Computed values

Compound & Symmetry & System & Functional & Relative contribution of polar optical phonons to hole scattering in the pure crystal at 300 K [%] & Hole POP scattering rate at 300 K (undoped crystal) [per ps] & S (AMSET, p = 10¹⁹ cm⁻³, T = 300 K) [μV/K] \\
\hline
wurtzite BeTe & P63mc & temperature: 300, bands: hse06, carriers: holes, doping: 19 & AMSET (r2SCAN's bands fitted to HSE06's, without spin-orbit coupling) & 72 & 6.3 & 288 \\